[DFT-PBEsol] strontium bismuth oxide (SrBi₂O₆) (P3̄1m), uniaxial strain ∥ [0001]: +3%, transverse dimensions constant (remark: without LO-TO splitting): highest zone-center phonon = 546 cm⁻¹
[DFT-r2SCAN] NiAl intermetallic (R3̄m), biaxial ε_∥ = +1.6%, (0001) plane (remark: without LO-TO splitting): highest zone-center phonon = 352 cm⁻¹
[SevenNet-l3i5 (machine-learned potential)] Ag4TeO5 (P-1) (remark: without LO-TO splitting): highest zone-center phonon = 581 cm⁻¹
[PET-OMat-S (machine-learned potential)] ReSSe, 2D sheet (remark: without LO-TO splitting): highest zone-center phonon = 368 cm⁻¹